Ba(O$_2$)$_2$ in C2/m, no. 12, no spin by r²SCAN+rVV10 -> computed lowest direct bandgap 0.13 eV
Mg$_3$RuI$_8$ in P2/m, no. 10 by HSE06+D3 -> computed lowest direct bandgap 2.88 eV, theoretical density 5.36 g cm⁻³, signed distance to the hull of all other phases (positive above) -9 meV/atom
BaTiO$_3$ in R$\bar{3}$, no. 148 by DFT-r2SCAN -> electron self-trapping energy 0.60 eV, energy of the self-trapped electron level below the conduction band edge 1.37 eV, Ti-centered electron polaron level depth 1.37 eV
AlTiO3 in P-1 by DFT-r2SCAN -> average volume per atom 9.5 Å³ per atom
Ba2HfTiO6 in Fm-3m, (100) surface by DFT-r2SCAN -> surface energy per unit area 1.20 J/m^2
BaSr$_3$In$_2$O$_6$Cl$_2$ in P2$_1$, no. 4 by DFT-r2SCAN -> computed lowest direct bandgap 2.85 eV, computed energy gap including spin-orbit interaction 2.85 eV
TiV$_9$O$_{25}$ in P$\bar{1}$, no. 2 by r²SCAN+U -> bulk elastic modulus 32 GPa
Sc3B4Br in P-6m2 by DFT-r2SCAN -> area fraction of the dominant facet family in the Wulff shape 70 %, elongation of the Wulff shape 1, particle sphericity from the Wulff construction 0.65, formation energy ΔE$_f$ for a 5 nm crystallite -0.859 eV/atom
CsKBaO$_2$ in P2$_1$2$_1$2$_1$, no. 19 by HSE06+D3 -> average volume per atom 24.4 Å³ per atom
NaSrTeF in P4/nmm, no. 129 by DFT-r2SCAN -> net magnetic moment μ 0.00 μ_B/atom
LaTaO$_4$ in Pna2$_1$, no. 33 by DFT-r2SCAN -> net magnetic moment μ 0.00 μ_B/atom
Tl$_2$CaO$_2$ in R$\bar{3}$m, no. 166 by DFT-HSE06 -> computed band gap E$_g$ 2.33 eV
Pd$_7$Se$_2$ in P2$_1$/c, no. 14 by DFT-r2SCAN -> bulk elastic modulus 145 GPa
Ag$_2$ZrO$_4$ in I4$_1$/a, no. 88 by DFT-r2SCAN -> theoretical density 7.42 g cm⁻³, signed distance to the hull of all other phases (positive above) 123 meV/atom, cohesive energy 4.81 eV/atom
CdAlBS$_4$ in I$\bar{4}$, no. 82 by r²SCAN+rVV10 -> theoretical density 3.26 g cm⁻³, cohesive energy 4.23 eV/atom
RhIrPt in P$\bar{3}$m1, no. 164, reaction: uptake_O2 by the RPA on a reaction (on r²SCAN's orbitals, with some energies from r²SCAN) (remark: from its rivals) -> −ΔE$_{RPA}$ for O$_2$ uptake 2.40 eV per molecule
AgCuBeSiTe$_4$ in I$\bar{4}$, no. 82 by HSE06+D3 -> computed lowest direct bandgap 2.26 eV, computed energy gap including spin-orbit interaction 1.57 eV, theoretical density 5.92 g cm⁻³, signed distance to the hull of all other phases (positive above) 0 meV/atom
Zn$_2$P$_2$O$_7$ in C2/c, no. 15 by DD-r²SCANH with spin-orbit coupling -> computed band gap E$_g$ 7.99 eV
Cs$_3$BS$_3$ in R$\bar{3}$c, no. 167 by r²SCAN0 -> net magnetic moment μ 0.00 μ_B/atom
CuSb in P$\bar{3}$m1, no. 164, (11$\bar{2}$2)-oriented surface by DFT-r2SCAN (remark: perhaps lowered by a distortion) -> surface energy per unit area 0.03 J/m^2
BaYCuS3 in Cmcm by DD-r²SCANH with spin-orbit coupling -> computed band gap E$_g$ 2.46 eV
HgBe$_2$Se$_3$ in C222$_1$, no. 20 by r²SCAN+rVV10 -> theoretical density 6.16 g cm⁻³, signed distance to the hull of all other phases (positive above) 62 meV/atom, cohesive energy 3.41 eV/atom
Zr2Si2Te3S4 in P-1 by r²SCAN+rVV10 -> ΔE$_f$ -0.99 eV/atom
FeSi$_2$ in Cmce, no. 64 by DFT-r2SCAN -> shear modulus 147 GPa, Young's modulus 354 GPa [lab value: Young's modulus 205 GPa]